First-principles data

inverse spinel Mg2SnO4 [Imma] by hybrid DFT (HSE06) → formation energy -2.33 eV/atom
CaSO4 [Ama2], nonmagnetic calculation by DFT (r2SCAN) → formation energy -2.37 eV/atom [observed: CaSO4 (anhydrite, Cmcm): formation enthalpy -342.4 kcal/mol, or -2.475 eV/atom (298 K)]
La2CdSnO6 [P21/c] by DFT (r2SCAN) → formation energy -2.71 eV/atom
LiZrP8 [P-1] by DFT (PBEsol) → formation energy -0.32 eV/atom
LaPdHg [P-62m] by DFT (r2SCAN) → formation energy -0.79 eV/atom
K4HCl2 [R-3m] by DFT (PBE) → formation energy -1.16 eV/atom
MgAl2Ge3 [P2/m] by DFT (r2SCAN) → formation energy 0.19 eV/atom
Mg2V3CN4 [R-3m] by DFT (r2SCAN) → formation energy -1.05 eV/atom
RbIrSeS [P3m1] by DFT (r2SCAN) → formation energy -0.77 eV/atom
NaAuTe [Cmme] by DFT (r2SCAN) → formation energy -0.60 eV/atom
Ba2Mg2SnN4 [Ibam] by DFT (r2SCAN) → formation energy -0.62 eV/atom
Ba2AcAu3Si3 [Amm2] by r²SCAN+rVV10 → formation energy -0.71 eV/atom
BaTi2O5 [Cmmm] by DFT (r2SCAN) → formation energy -3.30 eV/atom
CuGaS2 [Cm] by hybrid DFT (HSE06) → formation energy -0.70 eV/atom
alpha-TiNI by r²SCAN+rVV10 → formation energy -1.39 eV/atom
Cs2PbHgBr6 [Fm-3m] by r²SCAN+rVV10 → formation energy -1.32 eV/atom
Ho2AgBiO6 [R3] by DFT (r2SCAN) → formation energy -2.28 eV/atom
K2NiF4-type Rb2MgF4 by DFT (r2SCAN) → formation energy -3.37 eV/atom
ZnGaPS [Pmn21] by hybrid DFT (HSE06) → formation energy -0.72 eV/atom
Mg4Hg2In2Te [I4/mmm] by DFT (r2SCAN) → formation energy -0.20 eV/atom
Zr3P2Te [R-3m] by DFT (PBEsol) → formation energy -1.34 eV/atom
C14 Laves phase Mg2Cu3Si by DFT (r2SCAN) → formation energy -0.24 eV/atom
Ge4Te3I2 [P-3m1] by r²SCAN+rVV10 → formation energy -0.11 eV/atom
layered LiTiO2 [R-3m] by DFT (PBEsol) → formation energy -2.70 eV/atom
Li2GeSe3 [Cmc21] by DFT (r2SCAN) → formation energy -0.88 eV/atom
γ-eucryptite (LiAlSiO4) by DFT (r2SCAN) → formation energy -3.01 eV/atom [observed: LiAlSiO4 (eucryptite): formation enthalpy -2115 kJ/mol (298 K)]
Mg3In2B2 [P-6m2] by DFT (r2SCAN) → formation energy -0.11 eV/atom
CsPCl6 [R-3] by r²SCAN+rVV10 → formation energy -1.20 eV/atom
AuO [P42/mmc] by DFT (r2SCAN) → formation energy 0.05 eV/atom
Ti3Te [Pm-3n] by DFT (PBEsol) → formation energy -0.40 eV/atom
RhH [Fm-3m] by DFT (r2SCAN) → formation energy 0.05 eV/atom
KHF2 [Pnnm] by hybrid DFT (HSE06) → formation energy -2.36 eV/atom [observed: KHF2 (I4/mcm): formation enthalpy -219.98 kcal/mol (298 K)]